Calculated properties

beta-SiC, defect pair of a B atom occupying a C lattice site and a vacancy on the C sublattice, 3C polytype, charge 0, spin 1/2, about Cs symmetry, nucleus: Si with 2 C at 1.86 to 1.87 Å and 1 B at 1.92 Å, 3.0 Å from the atom with the most spin
functional: DD-PBE0 on HSE06 geometries
local spin population from Voronoi analysis: 0.131 electrons

hydroxylated h-La2O3(0001) with 10.0 OH nm⁻², surface O atom (bonded to 3 La, and to Al of the adsorbate; 0.3 Å below the adsorbate-free surface's top heavy atom; one of 2 alike) beside the adsorbed product of the step O-H* + O-AlEt2* → (O)2AlEt* + C2H6 (earlier: AlEt3 monomer binds at O-H and loses Et as C2H6), coverage = 0.83/nm2
functional: PBEsol ΔSCF on r2SCAN+rVV10 geometries
remark: its lab check passed, but had no case like this; one of several forms of this termination; the surface is metastable, as it has a lower form; the product may have lower forms; a little less sure, as it converged slowly
O 1s binding energy (referenced to the vacuum level of the adsorbate-free surface, calibrated to one measured line): 532.71 eV

gaseous AsHCl2, name: dichloroarsine
functional: binary-encounter-Bethe (BEB) theory on G0W0 levels//ωB97X-D3(BJ)
remark: not checked against measurements
k_ion (Maxwellian electrons, kBT = 2 eV): 2.5e-16 m³/s
k_ion (Maxwellian electrons, kBT = 3 eV): 2.3e-15 m³/s
k_ion (Maxwellian electrons, kBT = 5 eV): 1.6e-14 m³/s
k_ion (Maxwellian electrons, kBT = 10 eV): 8.3e-14 m³/s

O vacancy near an interface of the HfO2/SiO2/Si(001) stack, 0.1 Å into amorphous HfO2 from interface 3 (the second SiO2/HfO2 interface), site bonded to 2 Hf + 1 Si
functional: HSE06
remark: one site in one model; a metastable level; a lower structure may be missing; this method missed its lab check
+2/+1 CTL with respect to the VBM of Si: 1.11 eV
depth of the (+2/+1) transition level below the Si conduction band edge: 0.01 eV
Et − Ev (+2/+1), a-HfO2: 4.33 eV
(+2/+1) charge transition level below the CBM of amorphous HfO2: 1.23 eV
Et − Ev (+2/+1), a-SiO2: 4.97 eV
(+2/+1) charge transition level below the CBM of amorphous SiO2: 2.50 eV

amorphous ternary oxide containing indium and zinc in a mole ratio of 2 to 1, Zn atom (neighbours O at 1.94, 1.95 and 2.01 Å; H at 1.66 Å; nearest metal In at 2.94 Å; 1.66 Å from the defect) at an O vacancy with one H 4.4 Å away (charge -1; as H on metal; the missing O was bonded to 2 In and 2 Zn; the metals nearest to the vacant site are In at 1.8 Å, In at 2.0 Å, Zn at 2.2 Å, Zn at 3.2 Å and In at 3.5 Å)
functional: LAK ΔSCF on r2SCAN geometries
remark: not checked against measurements; a learned potential made the glass; the structure isn't a minimum in HSE06; it may ionize in a larger cell; metals trap two of the electrons, and in HSE06 such forms are almost never as stable as charge +1; without the cell's charged background, about 0.2 eV higher per unit of positive charge
EB(Zn 2p) − ⟨EB(Zn 2p, defect-free film)⟩: -0.07 eV

m-phase HfO2(001) contacted on both sides by TaN(001), N atom (bonded to 3 Ta at 2.06 to 2.68 Å and 2 Hf at 2.10 to 2.15 Å; 0.8 Å from the defect's centre; 1.5 Å into the monoclinic HfO2(001) from the electrode's outer plane) at an O vacancy (1.9 Å into the monoclinic HfO2(001) from the electrode's outer plane) in a stack
functional: r2SCAN ΔSCF
remark: atoms' shifts narrowly missed their lab check; one small model of the interface; the stack has a lower, rebuilt form; atoms move off their sites
N 1s binding energy shift with respect to the same atom without the defect: -0.84 eV

rhombohedral TiBaO3, Ce atom occupying a Ti lattice site, atoms exchanged with reservoirs of the pure elements
functional: HSE06
remark: a hybrid suits this metal reservoir poorly; not checked against measurements
defect formation enthalpy with the Fermi energy at midgap: -0.05 eV
stable charge state q at midgap EF: 0.00 e
energy of formation for net charge 0 with the electron chemical potential at the VBM: -0.05 eV

α-cristobalite SiO2(101) surface with 4.9 single silanol groups/nm², reaction O-Hf(C5H5)(NMe2)2* + O → O-HfO(C5H5)(NMe2)* + NMe2 (ligand's substitution by a radical; following O-H* + HfCp(NMe2)3 → O-Hf(C5H5)(NMe2)2* + HNMe2; the grafted Hf is bonded to one O of the surface), cell area 1.63 nm²
functional: r2SCAN+rVV10
highest occupied level of the slab relative to the vacuum level before the reaction: -5.34 eV
position of the initial slab's lowest empty electronic state relative to E_vac: -1.08 eV
highest occupied level of the slab relative to the vacuum level after the reaction and removal of any gaseous product: -5.91 eV
position of the reacted slab's lowest empty electronic state relative to E_vac after release of any product gas: -4.52 eV

a Si vacancy with added 2 H near the interface of Si3N4 on Si(001), 1.2 Å into the Si from interface 1
functional: HSE06
remark: one site in one model; includes a wider rearrangement of the stack; its rebonding leaves an atom further out short of a bond; not checked against measurements
binding energy (positive if bound) relative to 2 separate atoms of interstitial H 8.5 Å into the Si (Fermi level at the VBM of Si): 3.45 eV

ordered In0.5Ga0.5As, struck As lattice atom, CuAu-ordered zinc blende, PKA bonded to 2 Ga and 2 In, 144-atom supercell, 0 K, recoil along [0.53 -1 -0.79], 57° from the nearest bond direction, impact parameter 1.5 Å to the In atom 4.7 Å ahead, single trajectory at E_PKA = 11.9 eV
functional: r2SCAN molecular dynamics
PE at 7.09 fs, referenced to the perfect lattice: 0.57 eV
PE at 9.17 fs, referenced to the perfect lattice: 0.87 eV
PE at 13.43 fs, referenced to the perfect lattice: 1.53 eV
PE at 17.82 fs, referenced to the perfect lattice: 2.14 eV
PE at 27.02 fs, referenced to the perfect lattice: 2.91 eV
PE at 41.72 fs, referenced to the perfect lattice: 4.28 eV

Pb2ZrTiO6 [R3m], Be on Ti's site
functional: r2SCAN
remark: this charge state isn't settled
closest beryllium–oxygen distance, charge state -1: 1.57 Å
displacement of Be from the lattice site in charge state -1: 0.84 Å
closest beryllium–oxygen distance, charge state -2: 1.58 Å
displacement of Be from the lattice site in charge state -2: 0.82 Å

La2Si2O7 (amorphous), one Kr atom
functional: PBE0-D3(BJ) on r2SCAN+rVV10 geometries
remark: not checked against measurements; a learned potential made the glass; in some cells counted from a lower form of the glass
E_sol (most stable site, vs. free gas, < 0 if bound, median of 5 cells): 0.40 eV